{"formula": "BaMgIr", "sg": "No. 129", "xc": "r2SCAN", "worst-axis ρ0λ [×10⁻¹⁶ Ω m²]": 26.0}